r2SCAN run on L21 AgAuZn₂ finished: G = 27 GPa, Young's modulus = 74 GPa
r2SCAN+U run on Li3CoCr3O8 (R-3m) finished: G = 77 GPa, Young's modulus = 191 GPa
r2SCAN run on tetragonal LaSmSb (I4/mmm, No. 139) finished: formation energy from the elements = -1.03 eV atom⁻¹
r2SCAN run on monoclinic Fe₃Ge₈Te₈ (Cm, No. 8) finished: theoretical density = 6.05 g cm⁻³, energy relative to the most stable decomposition products = 85 meV atom⁻¹, cohesion energy = 3.32 eV atom⁻¹, electronic density of states at the Fermi level N(EF) = 0.13 per eV per atom
r2SCAN+U run on orthorhombic Mn₂VO₄ (Imma, No. 74) finished: theoretical density = 4.69 g cm⁻³, energy relative to the most stable decomposition products = 17 meV atom⁻¹
r2SCAN+rVV10 run on orthorhombic Au₅S₂Br (Imma, No. 74) finished: formation energy from the elements = 0.02 eV atom⁻¹
r2SCAN run on hexagonal EuCuAs (P6₃/mmc, No. 194) finished: bulk modulus K = 70 GPa
r2SCAN+U run on cubic Rb₈Mn₄F₁₉ (Pm3̄m, No. 221) finished: magnetic moment per atom = 0.23 μB/atom